Computed values

According to CHGNet 0.3.0 (machine-learned potential), NbAgCo3Ni (R3m) (+0.75% biaxial strain in the (0001) plane) has a total energy per atom referenced to zero strain of 1.214 meV/atom and a mean biaxial stress (tension positive) of 1.914 GPa.

According to SOGGA, ordered HgGe0.5Si0.5As2 (I-4) (+2% uniaxial strain along [001], other dimensions held) has a total energy per atom referenced to zero strain of 2.471 meV/atom and an axial stress under uniaxial loading (tensile positive) of 1.699 GPa.

At the LDA level, ordered Sn0.6Si0.3Ge0.1 (R3m) (+1% uniaxial strain along [11-20], other dimensions held) shows a total energy per atom referenced to zero strain of 0.845 meV/atom and an axial stress under uniaxial loading (tensile positive) of 1.026 GPa.

At the PBEsol level, ordered K0.5Na0.5Mg0.25Zn0.75P (Fmm2) (+2% uniaxial strain along [100]) shows a total energy per atom referenced to zero strain of 1.961 meV/atom and an axial stress under uniaxial loading (tensile positive) of 1.456 GPa.